First-principles data

Within DFT (PBEsol), zinc-blende CdS (F-43m) (-1.5% biaxial strain in the (110) plane, other dimensions held) is found to have a lowest optical-branch frequency at the BZ center (negative for an imaginary mode) of 246.4 cm^-1. rhombohedral HgZnSSe (R3m, #160) (+2% isotropic strain within the (0001) plane) was studied in Stillinger-Weber (force field), where its lowest optical-branch frequency at the BZ center (negative for an imaginary mode) equals 74.76 cm^-1. GaAlAsSb (P3m1) was studied in PET-MAD-S 1.6 (machine-learned potential), where its lowest optical-branch frequency at the BZ center (negative for an imaginary mode) equals 56.96 cm^-1. rhombohedral SbScSe2Te (R3m, #160) was studied in SevenNet-0+D3(BJ) (machine-learned potential) (remark: doubtful: it relaxed to a cell whose proportions differ from the given one's by over 8%), where its lowest optical-branch frequency at the BZ center (negative for an imaginary mode) equals 29.21 cm^-1.